DFT results

Zr3Cu2Zn (space group Fd-3m), at 3 GPa / LDA / average DOS within approximately ±0.4 eV of the Fermi level 0.969 states/eV per atom
Zr₂CN (space group #123), +3.6% shear deformation between [110] and [001] / WC / average DOS within approximately ±0.4 eV of the Fermi level 0.268 states/eV per atom
Cr3Hf2ZrN6 (space group Amm2), at 8 GPa / GGA-PBEsol / average DOS within approximately ±0.4 eV of the Fermi level 0.338 states/eV per atom / spin polarisation near the Fermi level 3.48 % / largest atomic spin magnetic moment 2.477 μ_B
Hf2Ta3MoC6 (space group Cm) / r²SCAN / average DOS within approximately ±0.4 eV of the Fermi level 0.299 states/eV per atom
platinum diantimonide (space group #164) / LDA / average DOS within approximately ±0.4 eV of the Fermi level 0.483 states/eV per atom
WMo₂ReS₈ (tungsten molybdenum rhenium sulfide) (space group #187) / GFN1-xTB (tight binding) (remark: doubtful: it relaxed to a cell whose proportions differ from the given one's by over 8%) / average DOS within approximately ±0.4 eV of the Fermi level 0.206 states/eV per atom
Ta3Nb2VN6 (space group P-6), -0.5% uniaxial strain along [0001] / GGA-PBEsol / average DOS within approximately ±0.4 eV of the Fermi level 0.160 states/eV per atom / elastic strain energy 0.515 meV atom⁻¹ / uniaxial normal stress (compression negative) -3.095 GPa
VSn3S4Se4 (space group P-3m1) / LDA / average DOS within approximately ±0.4 eV of the Fermi level 0.282 states/eV per atom / spin polarisation near the Fermi level 53.65 % / largest atomic spin magnetic moment 1.177 μ_B
Ti-Mo-Co compound TiMoCo₄ (space group #51) / GGA-PBEsol / average DOS within approximately ±0.4 eV of the Fermi level 1.535 states/eV per atom / spin polarisation near the Fermi level -10.28 % / largest atomic spin magnetic moment 0.384 μ_B
HfTaN (hafnium tantalum nitride) (space group #6) / GGA-PBEsol / average DOS within approximately ±0.4 eV of the Fermi level 0.370 states/eV per atom
Hf2Ta3WC6 (space group Cm) / r²SCAN / average DOS within approximately ±0.4 eV of the Fermi level 0.299 states/eV per atom
Ga₄B₂N₃P₃ (space group #156), at the lattice parameters of Al₄B₂N₃P₃ / LDA / average DOS within approximately ±0.4 eV of the Fermi level 0.150 states/eV per atom
CsW₃O₉ (cesium tungsten oxide) (space group #191) / GGA-PBEsol / average DOS within approximately ±0.4 eV of the Fermi level 0.121 states/eV per atom
Ge5C7 (space group Cm), -0.75% biaxial strain in the (010) plane / GGA-PBEsol / average DOS within approximately ±0.4 eV of the Fermi level 0.177 states/eV per atom / elastic strain energy 0.697 meV atom⁻¹ / average of the two in-plane principal stresses (tension taken as positive) -1.152 GPa
Ta₈Nb₂C₅ (tantalum niobium carbide) (space group #12), under uniaxial strain of +3% in the [100] direction / revPBE / average DOS within approximately ±0.4 eV of the Fermi level 0.331 states/eV per atom
hafnium monosilicide (space group #62), at the lattice parameters of TiSi / GGA-PBE / average DOS within approximately ±0.4 eV of the Fermi level 0.234 states/eV per atom
SiSn (space group Cm), +3% biaxial strain in the (001) plane / GGA-PBEsol / average DOS within approximately ±0.4 eV of the Fermi level 0.426 states/eV per atom / average of the two in-plane principal stresses (tension taken as positive) 2.079 GPa
AuAg12In3 (space group Pmmm), +1.6% uniaxial strain along [010], other dimensions held / LAK / average DOS within approximately ±0.4 eV of the Fermi level 0.276 states/eV per atom
TiTaC2 (space group P2/m), -1.5% uniaxial strain along [001] / TPSS / average DOS within approximately ±0.4 eV of the Fermi level 0.288 states/eV per atom
spinel LiTi₂O₄ / AM05 / average DOS within approximately ±0.4 eV of the Fermi level 0.332 states/eV per atom
RuWO₅ (ruthenium tungsten oxide) (space group #107) / LDA / average DOS within approximately ±0.4 eV of the Fermi level 0.611 states/eV per atom / largest atomic spin magnetic moment 0.000 μ_B
Hf₂TiC₃ (hafnium titanium carbide) (space group #10) / SCAN / average DOS within approximately ±0.4 eV of the Fermi level 0.128 states/eV per atom
TaNb5N6 (space group Imm2), -3% uniaxial strain along [001], other dimensions held / r²SCAN / average DOS within approximately ±0.4 eV of the Fermi level 0.098 states/eV per atom / elastic strain energy 20.20 meV atom⁻¹ / uniaxial normal stress (compression negative) -19.98 GPa
antiperovskite Co₃InN, ferromagnetic order / r²SCAN / average DOS within approximately ±0.4 eV of the Fermi level 0.407 states/eV per atom / spin polarisation near the Fermi level -52.76 % / largest atomic spin magnetic moment 1.107 μ_B